DFT results

Q: What does CCSD(T)//ωB97X-D3(BJ) give for the gas-phase dissociative electron attachment e⁻ + ReO2Me → ReO2 + CH3⁻ (remark: not checked against measurements; some of this molecule's thresholds have a large triples correction)?
A: The 0 K thermochemical limit for the reaction is 3.33 eV.

Q: What does r2SCAN-D4//ωB97X-D3(BJ) give for the dissociative attachment of a free electron to ZrFCl (gas phase, products ZrCl⁻ and F) (remark: not checked against measurements)?
A: The 0 K thermochemical limit for the reaction is 5.86 eV.

Q: What does ωB97M-V//ωB97X-D3(BJ) give for the TaF(NH2) + F⁻ channel of DEA to gaseous TaF2(NH2) (remark: not checked against measurements; a ground state's spin is unsure)?
A: The 0 K thermochemical limit for the reaction is 3.19 eV.

Task: estimate the PBE0-D3(BJ)//ωB97X-D3(BJ) result for the gas-phase dissociative electron attachment e⁻ + Si(NH2)(NMe2) → Si(NMe2) + NH2⁻ (remark: not checked against measurements).
Answer: 0 K thermochemical limit for the reaction 3.52 eV

Q: What does PBE0-D3(BJ)//ωB97X-D3(BJ) give for ion-pair production in the gas phase (e + SnH2(NH2) → SnH(NH2)⁺ + H⁻ + e) (remark: not checked against measurements)?
A: The 0 K thermochemical limit for the reaction is 9.33 eV.

Q: What does PBE0-D3(BJ)//ωB97X-D3(BJ) give for dissociative electron attachment to gas-phase (AlBr3)2 yielding AlBr3⁻ and AlBr3 (remark: not checked against measurements)?
A: The 0 K thermochemical limit for the reaction is -0.32 eV.

Q: What does CCSD(T)//ωB97X-D3(BJ) give for the gas-phase electron-impact dissociative ionization GaH3(CO) + e⁻ → H⁺ + GaH2(CO) + 2e⁻ (remark: not checked against measurements)?
A: The 0 K thermochemical limit for the reaction is 16.90 eV.

Q: What does ωB97M-V//ωB97X-D3(BJ) give for the gas-phase dissociative electron attachment e⁻ + InH2(NMe3) → InH(NMe3) + H⁻ (remark: not checked against measurements)?
A: The 0 K thermochemical limit for the reaction is 0.94 eV.

Q: What does CCSD(T)//ωB97X-D3(BJ) give for the gas-phase dissociative electron attachment e⁻ + MoHCl3 → MoCl3 + H⁻ (remark: not checked against measurements)?
A: The 0 K thermochemical limit for the reaction is 1.68 eV.

Task: estimate the ωB97M-V//ωB97X-D3(BJ) result for the gas-phase ion-pair formation e⁻ + HNEt2 → CH3CH2NHCH2CH2⁺ (rearranged) + H⁻ + e⁻ (parent molecule: diethylamine) (remark: not checked against measurements).
Answer: 0 K thermochemical limit for the reaction 8.26 eV

Q: What does ωB97M-V//ωB97X-D3(BJ) give for the gas-phase dissociative ionization e⁻ + TaCl4(OSiMe3) → TaCl3(OSiMe3)⁺ + Cl + 2 e⁻ (remark: not checked against measurements)?
A: The 0 K thermochemical limit for the reaction is 10.14 eV.

Task: estimate the PBE0-D3(BJ)//ωB97X-D3(BJ) result for the gas-phase dissociative electron attachment e⁻ + TaHF → TaH⁻ + F (remark: not checked against measurements; a ground state's spin is unsure).
Answer: 0 K thermochemical limit for the reaction 5.59 eV

Q: What does B2GP-PLYP-D3(BJ)//ωB97X-D3(BJ) give for the gas-phase reaction e + C3F3 → CF⁺ + CF2C + 2e (parent molecule: trifluoropropargyl radical) (remark: not checked against measurements)?
A: The 0 K thermochemical limit for the reaction is 14.57 eV.

Task: estimate the PBE0-D3(BJ)//ωB97X-D3(BJ) result for the IrOI2 + O⁻ channel of DEA to gaseous IrO2I2 (remark: not checked against measurements).
Answer: 0 K thermochemical limit for the reaction 2.01 eV

Task: estimate the PBE0-D3(BJ)//ωB97X-D3(BJ) result for the gas-phase dissociative ionization e⁻ + HfF3 → HfF2 + F⁺ + 2 e⁻ (remark: not checked against measurements; the spin-orbit correction may lower a closed shell slightly too much).
Answer: 0 K thermochemical limit for the reaction 24.18 eV

Task: estimate the B2GP-PLYP-D3(BJ)//ωB97X-D3(BJ) result for the dissociative attachment of a free electron to MoOFCl (gas phase, products MoOF⁻ and Cl) (remark: not checked against measurements).
Answer: 0 K thermochemical limit for the reaction 3.08 eV

Q: What does ωB97M-V//ωB97X-D3(BJ) give for e + SiHFI → H + SiFI+ + 2e (dissociative ionization, gas phase) (remark: not checked against measurements)?
A: The 0 K thermochemical limit for the reaction is 11.27 eV.

Task: estimate the ωB97M-V//ωB97X-D3(BJ) result for the gas-phase electron-impact dissociative ionization Nb(SiH3)F4 + e⁻ → F⁺ + Nb(SiH3)F3 + 2e⁻ (remark: not checked against measurements).
Answer: 0 K thermochemical limit for the reaction 22.61 eV

Task: estimate the B2GP-PLYP-D3(BJ)//ωB97X-D3(BJ) result for the gas-phase dissociative ionization e⁻ + CF3CH=CHCF3 → CF3CHCH + CF3⁺ + 2 e⁻ (parent molecule: (E)-1,1,1,4,4,4-hexafluoro-2-butene) (remark: this method's mean absolute error is over its lab check's limit).
Answer: 0 K thermochemical limit for the reaction 13.65 eV

Q: What does CCSD(T)//ωB97X-D3(BJ) give for e + ZnFCl → F + ZnCl+ + 2e (dissociative ionization, gas phase) (remark: not checked against measurements)?
A: The 0 K thermochemical limit for the reaction is 14.15 eV.

Q: What does r2SCAN-D4//ωB97X-D3(BJ) give for the AsHCl + H⁻ channel of DEA to gaseous AsH2Cl (remark: not checked against measurements)?
A: The 0 K thermochemical limit for the reaction is 2.18 eV.

Q: What does PBE0-D3(BJ)//ωB97X-D3(BJ) give for the gas-phase dissociative ionization e⁻ + AsO(OH) → As(OH)⁺ + O + 2 e⁻ (remark: not checked against measurements)?
A: The 0 K thermochemical limit for the reaction is 13.87 eV.

Task: estimate the CCSD(T)//ωB97X-D3(BJ) result for the gas-phase reaction e + MnBr(CO)2 → CO⁺ + MnBr(CO) + 2e (remark: not checked against measurements; spin-contaminated).
Answer: 0 K thermochemical limit for the reaction 14.65 eV

Task: estimate the ωB97M-V//ωB97X-D3(BJ) result for e + TiF3(NH3) → F + TiF2(NH3)+ + 2e (dissociative ionization, gas phase) (remark: not checked against measurements).
Answer: 0 K thermochemical limit for the reaction 12.54 eV

Task: estimate the r2SCAN-D4//ωB97X-D3(BJ) result for the gas-phase ion-pair formation e⁻ + AlH(NHtBu) → AlH⁻ + NHtBu⁺ (rearranged) + e⁻ (remark: not checked against measurements).
Answer: 0 K thermochemical limit for the reaction 7.59 eV

Task: estimate the r2SCAN-D4//ωB97X-D3(BJ) result for the appearance of Rh⁺ from gas-phase RhS under electron impact (co-products: S + 2 e⁻) (remark: not checked against measurements; an atom's spin-orbit lowering may be too small).
Answer: 0 K thermochemical limit for the reaction 11.51 eV

Q: What does B2GP-PLYP-D3(BJ)//ωB97X-D3(BJ) give for the gas-phase dissociative electron attachment e⁻ + SnMeF3 → SnMeF2 + F⁻ (remark: not checked against measurements)?
A: The 0 K thermochemical limit for the reaction is 1.48 eV.

Q: What does CCSD(T)//ωB97X-D3(BJ) give for e + TaF(OH) → F + Ta(OH)+ + 2e (dissociative ionization, gas phase) (remark: not checked against measurements; a ground state's spin is unsure)?
A: The 0 K thermochemical limit for the reaction is 13.56 eV.

Q: What does r2SCAN-D4//ωB97X-D3(BJ) give for the gas-phase electron-impact dissociative ionization Zr(SiH3)Cl3 + e⁻ → Zr(SiH3)Cl2⁺ (rearranged) + Cl + 2e⁻ (remark: not checked against measurements)?
A: The 0 K thermochemical limit for the reaction is 12.20 eV.

Q: What does CCSD(T)//ωB97X-D3(BJ) give for the gas-phase dissociative ionization e⁻ + NiBr(NH2) → NiBr + NH2⁺ + 2 e⁻ (remark: not checked against measurements)?
A: The 0 K thermochemical limit for the reaction is 14.25 eV.

Q: What does ωB97M-V//ωB97X-D3(BJ) give for the gas-phase dissociative ionization e⁻ + Zn(acac) → Zn + acac⁺ (rearranged) + 2 e⁻ (acac: acetylacetonato) (remark: not checked against measurements)?
A: The 0 K thermochemical limit for the reaction is 9.91 eV.

Task: estimate the PBE0-D3(BJ)//ωB97X-D3(BJ) result for ion-pair production in the gas phase (e + SiH2F → SiHF⁺ + H⁻ + e) (remark: not checked against measurements).
Answer: 0 K thermochemical limit for the reaction 11.29 eV